Simulation summary

DFT-PBEsol run on trigonal CaCdZnSb2 (No. 156), (11-20)-oriented surface, 9.1 Å thin film finished: electron affinity = 3.38 eV
CHGNet 0.3.0 (machine-learned potential) run on cubic AlGa3N4 (No. 215) finished: energy of mixing from GaN and AlN in the F-43m structure = -11.61 meV/atom
DFT-PBE run on Pt2Mo-type VNi2 (No. 71), (100)-oriented surface, 6.2 Å thin film finished: density of states within about 0.2 eV of the Fermi level = 1.161 states/eV per atom
DFT-r2SCAN run on monoclinic LiAg2 (No. 10), (001)-oriented surface, 20.2 Å thin film finished: calculated band gap = 0.00 eV
RPBE run on PbFCl-type BaFI, (100)-oriented surface, 11.5 Å thin film finished: ionization potential = 5.04 eV
DFT-PBEsol run on orthorhombic PtSi (Pnma), (001) surface, 11.8 Å film finished: work function = 4.77 eV [experiment: PtSi (Pnma): work function 5.4 eV (approximate mid-value of reported values)]
DFT-PBEsol run on rhombohedral TaNb2N3 (No. 155), neutral Nb vacancy, 24-atom simulation cell, -1% equibiaxial strain parallel to (0001) finished: net spin moment of the cell = 0.995 μB, largest spin moment on one atom = 0.106 μB
DFT-PBEsol run on monoclinic Mg2CdZn2O5 (No. 8), neutral Zn vacancy (site 1 of 2), vs. pure elements, 30 atoms/cell finished: formation energy = 5.95 eV
DFT-PBEsol run on α-AgGaO2, neutral native O interstitial, vs. pure elements, 28 atoms/cell finished: formation energy = 2.07 eV
MACE-MPA-0 (machine-learned potential) run on monoclinic InAl2P3 (No. 8), Cd incorporated on the In sublattice, 1 out of 6 finished: substitution energy = 0.30 eV
rev-vdW-DF2 run on monoclinic W2Se3S (No. 8), two-dimensional crystal, 2-layer stack finished: mean electron effective mass = 0.62 electron masses
DFT-PBE run on rhombohedral CdZnTe2 (No. 160), (11-20)-oriented surface, 4.5 Å thin film finished: surface energy = 0.16 J/m²